Calculated properties

PET-OMAD-S+D3(BJ) (machine-learned potential) run on ZnSO₄ (zinc(II) sulfate) [Pnma, orthorhombic], +1.6% strain applied along the [010] axis finished: strain-induced change in total energy = 0.815 meV per atom, σ_uniaxial (tensile > 0) = 1.419 GPa
PET-MAD-S 1.6+D3(BJ) (machine-learned potential) run on ordered Hf₀.₅Zr₀.₅Ge₀.₅Si₀.₅O₄ [I4̄, tetragonal], (001)-plane biaxial strain: +1.6% finished: strain-induced change in total energy = 7.876 meV per atom, average of the two in-plane principal stresses (tension taken as positive) = 7.689 GPa
Stillinger-Weber (force field) run on ordered HgS₀.₅Se₀.₅ [P4̄m2, tetragonal], -0.5% strain applied along the [001] axis finished: strain-induced change in total energy = 0.091 meV per atom, σ_uniaxial (tensile > 0) = -0.218 GPa
SevenNet-0 (machine-learned potential) run on TiRuO₄ [P4̄2₁m, tetragonal], +1% strain applied along the [001] axis finished: strain-induced change in total energy = 0.612 meV per atom, σ_uniaxial (tensile > 0) = 1.770 GPa
rigid-ion Morse (force field) run on tetragonal zirconium(IV) oxide, +2% strain applied along the [110] axis (remark: doubtful) finished: strain-induced change in total energy = 8.511 meV per atom, σ_uniaxial (tensile > 0) = 12.30 GPa
LDA run on ordered Sn₀.₅Ge₀.₅ [P3m1, trigonal], (0001)-plane biaxial strain: -1% finished: strain-induced change in total energy = 1.769 meV per atom, average of the two in-plane principal stresses (tension taken as positive) = -1.055 GPa
MACE-MPA-0 (machine-learned potential) run on stannite copper zinc tin sulphide, ε_biax = +2.4% in the (100) plane, all other strains zero finished: strain-induced change in total energy = 9.535 meV per atom, average of the two in-plane principal stresses (tension taken as positive) = 2.965 GPa
LDA run on Na₂H₂OS [Pm, monoclinic], +0.8% strain applied along the [001] axis finished: strain-induced change in total energy = 0.044 meV per atom, σ_uniaxial (tensile > 0) = 0.188 GPa
PET-OMAD-S (machine-learned potential) run on Al (aluminium) [Fm3̄m, cubic], -2% strain applied along the [111] axis finished: strain-induced change in total energy = 2.201 meV per atom, σ_uniaxial (tensile > 0) = -2.188 GPa
CHGNet 0.3.0+D3(BJ) (machine-learned potential) run on Pb₂ZrSnO₆ [R3m, rhombohedral], -0.75% strain applied along the [0001] axis finished: strain-induced change in total energy = 0.238 meV per atom, σ_uniaxial (tensile > 0) = -0.719 GPa
PET-OMat-S+D3(BJ) (machine-learned potential) run on vacancy-ordered double perovskite rubidium hexabromostannate(IV), ε_biax = +3% in the (110) plane, all other strains zero finished: strain-induced change in total energy = 5.528 meV per atom, average of the two in-plane principal stresses (tension taken as positive) = 0.781 GPa
MACE-MPA-0 (machine-learned potential) run on NbWCN [P3m1, trigonal], (0001)-plane biaxial strain: +2.25% finished: strain-induced change in total energy = 15.00 meV per atom, average of the two in-plane principal stresses (tension taken as positive) = 9.379 GPa